First-principles data

With mBEEF, we obtain for a neutral Fe vacancy (8-fold site) in V4CrFe3 (P4/mmm) (32-atom cell) (remark: doubtful) a density of states N(E) averaged over approximately E_F ± 0.4 eV of 0.770 states/eV per atom, a spin polarization P close to the Fermi level of -4.18 %, a cell spin magnetic moment of 1.695 μ_B and a maximum local spin moment of 1.805 μ_B.
With LDA, we obtain for a neutral Pt vacancy (site 2 of 4) in Hf2Pt9Sb (P4/mmm) (24-atom cell, from the pure elements) (remark: doubtful: it includes the strain energy of another functional's geometry) an E_form of 2.60 eV.
With rVV10, we obtain for As10Te3 (R-3m) a density of states N(E) averaged over approximately E_F ± 0.4 eV of 0.166 states/eV per atom.
Calculations on a (11-20)-oriented surface of Al2B3P4As (R3m, #160) (3.5 Å thick layer) with r2SCAN yield a surface formation energy of 0.64 J m⁻².
With LDA, we obtain for Ga3Ni2Ru (P4/mmm, #123) a density of states N(E) averaged over approximately E_F ± 0.4 eV of 0.449 states/eV per atom.
With HSE06, we obtain for a neutral vacant O site (site 3 of 3) in β-nickel diphosphate (33-atom simulation cell) (remark: not the ground state) a computed widest gap in the density of states around E_F of 3.617 eV, a computed occupied-unoccupied gap of 3.617 eV, a cell spin magnetic moment of 12 μ_B and a maximum local spin moment of 1.794 μ_B.
Calculations on the (100) surface of InSbSe3 (Pnma) (10.1 Å film) with HLE17 yield an E_vac − E_CBM of 6.10 eV.
With r2SCAN, we obtain for a Rh substitutional on Nb in cubic perovskite NbBaO3 (1 out of 7) a substitution energy E_sub of 4.79 eV.
Calculations on La2BiSbO8 (I-4) with mBEEF (remark: doubtful: it includes the strain energy of another functional's geometry) yield an enthalpy of formation of -2.40 eV per atom.
Calculations on BaSr2Ru3O9 (R3m) with SevenNet-0 (machine-learned potential) yield a V/N of 13.8 Å³/atom.
Calculations on a Pd substitutional on Ru in Ru2B3 (P6_3/mmc, #194) (dopant: Pd, 3.57%) with HISS yield a density of states N(E) averaged over approximately E_F ± 0.4 eV of 0.129 states/eV per atom.
With vdW-DF-cx, we obtain for an ultrathin sheet of GaIn3Te4 an E_vac − E_CBM of 4.22 eV.
Calculations on Al3Cu2CoZrSc2 (Amm2, #38) with r²SCAN+rVV10 yield a V/N of 16.2 Å³/atom.
Calculations on the (100) surface of TaAlB (Cmcm) (6.6 Å film) with r2SCAN yield an average nearest-neighbour interatomic distance of 2.194 Å, a distance between the top and bottom atomic planes of the slab of 5.115 Å and a min. internuclear distance of 1.696 Å.
With HSE06, we obtain for a (11-20)-oriented surface of Cu2Pt2Co (R3m, #160) (5.3 Å thick layer) (remark: doubtful: it includes the strain energy of another functional's geometry) a surface formation energy of 1.78 J m⁻².
With PBEsol, we obtain for Fe10Si (C2/m) a density of states N(E) averaged over approximately E_F ± 0.4 eV of 0.901 states/eV per atom, a spin polarization P close to the Fermi level of 24.96 %, a G_Hill of 103.5 GPa, a VRH Young's modulus of 268.4 GPa, a maximum local spin moment of 2.219 μ_B and a Poisson's ratio (Hill) of 0.297.
Calculations on NiNb4As (P4/mcc, #124) with PBEsol yield a K_0 of 201 GPa.
Calculations on a neutral Ta-on-Hf antisite (3-fold site) in Hf2Ta2C3 (R3m) (28-atom cell, from the pure elements) with r²SCAN+SOC (remark: doubtful: it includes the strain energy of another functional's geometry) yield an E_form of 0.39 eV.
With HSE06, we obtain for a neutral vacant Ag site in AgYMg2 (F-43m, #216) (32-atom simulation cell) a density of states N(E) averaged over approximately E_F ± 0.4 eV of 0.474 states/eV per atom.
Calculations on a Gd substitutional on Ba in W2Ba3O9 (R-3c, #167) (1 out of 6) with BEEF-vdW (remark: doubtful: it includes the strain energy of another functional's geometry) yield a substitution energy E_sub of 1.31 eV.
Calculations on a Na substitutional on Ga in wurtzite gallium mononitride (1 out of 18) with LDA yield a cell spin magnetic moment of 2 μ_B and a maximum local spin moment of 0.139 μ_B.
Calculations on GaInO3 (P6_1, #169) with HSEsol yield a strong optical absorption onset E_onset at 10 μm⁻¹ of 4.482 eV, a reflectance (589 nm) of 7.716 %, a real refractive index (589 nm) of 1.769, an imaginary refractive index (589 nm) of 0.000, a real refractive index (193 nm) of 1.813 and an imaginary refractive index (193 nm) of 0.493.
Calculations on HgBeS2 (I-42d, #122) with MACE-MPA-0+D3(BJ) (machine-learned potential) yield an elastic stiffness c44 of 47.05 GPa, a Poisson's ratio (Hill) of 0.325, a longitudinal acoustic velocity (polycrystalline average) of 4.465 km/s, a S-wave velocity of the polycrystalline material of 2.273 km/s and a Debye temperature from elastic constants of 285.9 K.
With r2SCAN, we obtain for a neutral vacant Y site in ZnAgYLa (P4mm, #99) (32-atom simulation cell, with respect to the elemental phases) an E_form of 2.16 eV.